Simulation summary

Task: estimate the rev-vdW-DF2 result for a neutral Te-on-Se antisite (site 1 of 2) in WMo3Se2Te6 in P3m1 (36-atom cell).
Answer: computed largest energy gap near the Fermi level 0.425 eV and computed energy separation between the highest filled and lowest empty states 0.425 eV

Task: estimate the DFT-PBEsol result for an As-for-N substitution (site 3 of 6) in InGa4YN6 in P3m1 (site fraction 1/18).
Answer: lattice constant a 3.374 Å, c 16.48 Å, avg. dopant–NN distance (4 neighbors) 2.416 Å and lattice volume change on a per-atom basis 3.818 %